Simulation summary

At the PBE+U level, GdAuAgIn4 in Pnma shows a net magnetic moment μ of 1.04 μB/atom.
According to rigid-ion Morse (force field), CoCaCr4O8 in F-43m (remark: not the ground state) has a G_H of 45.65 GPa, an E_Hill of 125.8 GPa, an elastic stiffness c11 of 209.6 GPa, an elastic stiffness c12 of 151.7 GPa, an elastic stiffness c44 of 61.96 GPa and a polycrystalline Poisson's ratio ν (Hill average) of 0.377.
At the DFT (PBEsol) level, δ′-NbN in P63/mmc shows a density ρ of 8.367 g/cm3, an average nearest-neighbour interatomic distance of 2.219 Å, a lattice parameter a of 2.903 Å, a lattice parameter c of 5.816 Å and a mean Nb-site bond distance (CN = 6) of 2.219 Å. As measured, it has a = 2.968, c = 5.535 Å (δ', anti-NiAs type, nominal formula, NbNx). As measured, NbN (cubic, Fm-3m) has a density of 8310 kg/m³.
At the DFT (PBE) level, the cesium copper niobium selenide Cs2CuNbSe4 in Fddd, no. 70 (+4.5% uniaxial strain along [001]) shows a calculated band gap of 1.70 eV.
According to DFT (PBE), a two-dimensional structure of platinum(IV) selenide has a lattice parameter a of 3.745 Å, an average nearest-neighbour interatomic distance of 2.529 Å and a height difference Δz between the highest and lowest atoms of 2.623 Å.
At the RPBE level, NbSi2O6 in C222 shows a DOS within ~0.2 eV of E_F of 0.347 states/eV per atom.
At the AM05 level, TiHfPbMgO6 in F-43m, no. 216 shows a lowest optical phonon frequency at Γ (imaginary shown as negative) of -254.2 cm-1.
At the revPBE+D3(BJ) level, InB3N4 in P3m1 shows a formation energy from the elements of -0.28 eV atom⁻¹.
At the DFT (PBEsol) level, FeSi-type OsSi in P213 shows a formation energy from the elements of -0.41 eV atom⁻¹. When it is measured, the formation enthalpy is -65.2 kJ/mol (298 K).
At the DFT (PBE) level, tetragonal lanthanum carbide (at 2 GPa) shows a (V − V_0)/V_0 of -2.132 %.
At the DFT (PBEsol) level, Zn2CdS2Se in I-4m2, no. 119 shows a lattice parameter a of 3.951 Å, a lattice parameter c of 16.95 Å, a density ρ of 4.849 g/cm3, an average nearest-neighbour interatomic distance of 2.387 Å, a shortest bond length from Zn to its first coordination sphere of 2.344 Å and a longest center-to-vertex distance in the Zn coordination polyhedron of 2.434 Å.
According to PBE0@PBE, Pb6S5Se in P-3m1, no. 164 has a calculated minimum direct band gap of 1.413 eV.